LaSi2 (lanthanum disilicide) in P6/mmm, (21-31)-oriented surface by DFT-r2SCAN => workfunction 3.57 eV
(101) AlNbIr2 surface in P4/mmm by DFT-r2SCAN => workfunction 4.12 eV
(100) RuZr5Sb2 surface in I4/mcm by DFT-PBEsol => workfunction 3.89 eV
Pt4Cu3Sb in I4/mmm, (116) surface by DFT-r2SCAN => workfunction 4.93 eV
CuSn2As3 in Cc, (010) surface by r2SCAN+rVV10 => workfunction 4.71 eV
MgAlSi in Pnma, (210) surface by DFT-r2SCAN => workfunction 4.15 eV
Zr3NbO in Pm-3m, (110) surface by r2SCAN+rVV10 => workfunction 3.18 eV
(105) Th5GeS4 surface in Immm by DFT-r2SCAN => workfunction 2.62 eV
(0001) Ga4GdNa surface in P-6m2 by DFT-r2SCAN => workfunction 2.44 eV
Rh2PtSn4 in R-3m, (10-17) surface by DFT-r2SCAN => workfunction 4.48 eV
(10-13) Cu4ScLa surface in P6/mmm by DFT-r2SCAN => workfunction 3.33 eV
(105) Bi2La3Te surface in Immm by r2SCAN+rVV10 => workfunction 3.13 eV
(103) Cd3AgSc4 surface in P4/mmm by DFT-r2SCAN => workfunction 3.74 eV
(210) ZnRuTm surface in Pnma by DFT-r2SCAN => workfunction 3.97 eV
(30-32) SnPdHo surface in P-62m by DFT-r2SCAN => workfunction 3.84 eV
Ce3GeTe2 in C2/m, (10-1) surface by DFT-r2SCAN => workfunction 3.01 eV